Computed values

1. β-silicon nitride, Cr_Si, charge 0, spin 1, about Cs symmetry, nucleus: Si with 4 N at 1.73 to 1.74 Å, 3.12 Å from the atom with the most spin, mean of 2 alike: HSE06 (remark: the isotropic part lacks core polarization) A_iso(²⁹Si) -8.68 MHz, ²⁹Si dipolar hyperfine coupling T (A∥ = a_iso + 2T) -1.01 MHz